Simulation summary

Pt5Au (space group P4/mmm) was studied in PET-OMAD-S (machine-learned potential), where its ΔHf equals 0.03 eV per atom.
A substitutional silver impurity at the platinum site (site 4 of 4) in HfMn2Pt9 (space group P4/mmm) (with 11.1% silver) was studied in BEEF-vdW, where its DOS within ~0.4 eV of EF equals 0.586 states/eV per atom, its spin polarization P close to the Fermi level equals 26.16 %, its net magnetic moment of the simulation cell (spin only) equals 8.651 μ_B and its largest on-site spin moment equals 3.907 μ_B.
Within AM05, Li3Ca3Zn5Sn (space group Imm2) is found to have a DOS within ~0.4 eV of EF of 0.476 states/eV per atom.
Within rev-vdW-DF2, ordered Pd5SnTe1.5Se0.5 (space group Amm2) is found to have a DOS within ~0.4 eV of EF of 0.432 states/eV per atom and an enthalpy of mixing ΔH_mix from the I4/mmm end members Pd5SnTe2 and Pd5SnSe2 of -0.243 meV/atom.
S substituting for P in SrPdP (space group P63/mmc) (1 in 8) was studied in DFT-r2SCAN (remark: doubtful), where its substitution energy equals -0.96 eV.
CaIr2RhAl4 (space group R-3m) was studied in PET-OMat-S (machine-learned potential) (remark: without LO-TO splitting), where its maximum zone-center phonon frequency (no LO-TO splitting) equals 341 cm⁻¹.
A substitutional gallium impurity at the zinc site (12-fold site) in Hf3Zn3N (space group Fd-3m) (1-in-12 replacement) was studied in DFT-PBEsol, where its substitution energy equals -0.37 eV.
A (001) slab of RhCo (space group C2/m) (film thickness 12.9 Å) was studied in MACE-MPA-0 (machine-learned potential), where its surface energy per unit area equals 2.29 J m⁻².
Within r²SCAN+SOC, a (11-20) slab of KIrF6 (space group R-3m) (film thickness 3.8 Å) is found to have a net magnetic moment μ of 0.20 μB per atom.
Cs2SiF6 (space group Fm-3m) was studied in DFT-PBEsol, where its static dielectric constant ε0 equals 5.7.
Within DFT-PBEsol, a (100) slab of Cs2Sb (space group Pnma) (film thickness 16.0 Å) is found to have a VBM depth below vacuum of 1.49 eV.
Within PET-OMat-S (machine-learned potential), a substitutional cobalt impurity at the platinum site (14-fold site) in CaSc2Pt3 (space group P4/mmm) (1-in-12 replacement) is found to have a substitution energy of 1.85 eV.
Within PET-OMat-S (machine-learned potential), the (10-10) surface of MnSn (space group P6/mmm) (12.3 Å film) is found to have a surface energy per unit area of 1.03 J m⁻².
Within DFT-r2SCAN, a (110) slab of Ag6ZnSn2 (space group Immm) (film thickness 8.5 Å) is found to have a surface energy per unit area of 0.49 J m⁻².
Within r²SCAN+rVV10, the neutral nitrogen interstitial in HfCo4Ag (space group F-43m) (supercell size: 24 atoms) is found to have a DOS within ~0.4 eV of EF of 0.811 states/eV per atom, a spin polarization P close to the Fermi level of -52.58 %, a net magnetic moment of the simulation cell (spin only) of 21.35 μ_B and a largest on-site spin moment of 1.797 μ_B.
Within r²SCAN+SOC, a neutral Ru vacancy in Ru2NiB2 (space group P4/mbm) (40-atom cell) is found to have a DOS within ~0.4 eV of EF of 0.603 states/eV per atom.
Within DFT-r2SCAN, Mo2Cr3Fe (space group R-3m) is found to have a cell length a of 4.691 Å and a unit-cell parameter c of 11.89 Å.
Within SOGGA, a (110) slab of RuRhZnSn (space group F-43m) (film thickness 6.5 Å) is found to have a DOS within ~0.2 eV of EF of 0.769 states/eV per atom.
Within DFT-PBEsol, a neutral barium vacancy defect (next to 2 N and 1 P) in Ba6PN2 (space group P-1) (relative to the pure elements, supercell of 36 atoms) (remark: doubtful: it relaxed to a cell whose proportions differ from the given one's by over 8%) is found to have a defect formation enthalpy ΔHf of 1.18 eV.
A (10-10) slab of Zr3NiCu2Al3 (space group P-62m) (film thickness 5.6 Å) was studied in DFT-PBEsol, where its electron work function equals 3.46 eV.
Within DFT-r2SCAN, a substitutional gallium impurity at the cadmium site (site 1 of 5) in ordered Cd0.625Zn0.375S0.375Se0.625 (space group P3m1) (with 5% gallium) is found to have a cell length a of 4.120 Å, a unit-cell parameter c of 27.39 Å, a mean dopant–neighbour distance over the 4 closest atoms of 2.427 Å and a per-atom volume change ΔV/V0 of -0.084 %.
A substitutional sodium impurity at the hafnium site in HfNi2Si2 (space group I4/mmm) (1-in-5 replacement) was studied in DFT-HSE06, where its substitution energy equals 3.01 eV.
Within DFT (LDA), a neutral O vacancy in Ti6Sn2O (space group Fm-3m) (36-atom cell) is found to have a DOS within ~0.4 eV of EF of 1.199 states/eV per atom.
A substitutional tungsten impurity at the titanium site in ScTiIrCo (space group F-43m) (1-in-8 replacement) was studied in DFT-r2SCAN, where its DOS within ~0.4 eV of EF equals 0.437 states/eV per atom, its spin polarization P close to the Fermi level equals 57.57 %, its net magnetic moment of the simulation cell (spin only) equals 9.812 μ_B and its largest on-site spin moment equals 1.575 μ_B.